formula  symmetry  system  functional  remark  kink creation energy [meV]  mean thermal kink spacing x$_0$ (independent-kink estimate, 25 °C) [nm]  mean thermal kink spacing x$_0$ (independent-kink estimate, 200 °C) [nm]  mean thermal kink spacing x$_0$ (independent-kink estimate, 400 °C) [nm]
Co  P6$_3$/mmc  kink along the alternating A/B close-packed steps between (0001) terraces, vicinal model: unreconstructed ($\bar{1}$ 3 $\bar{2}$ 18), interkink distance = 6.1 Å, terrace width = 7.7 Å, A and B steps averaged  RPBE on rescaled PBEsol geometries  the same calculation in r2SCAN+rVV10 missed its lab check  184  160  11  3.2
Al  Fm$\bar{3}$m  step kink (step edge ∥ [011]) on the (100) surface, calculated on vicinal (11 $\bar{2}$ 1) with 10.4 Å wide terraces and a kink–kink distance of 8.5 Å, no reconstruction  r2SCAN+rVV10 on rescaled PBEsol geometries  this method missed its lab check; not converged with the slab's thickness or the k-mesh  119  15  2.9  1.4
Ir  Fm$\bar{3}$m  A-step kink (close-packed edge, square microfacet) on (111) terraces, calculated on vicinal (659) with 8.9 Å wide terraces and a kink–kink distance of 9.5 Å, no reconstruction  PBEsol  the same calculation in r2SCAN+rVV10 missed its lab check; not converged with the slab's thickness or the k-mesh  291  11000  170  21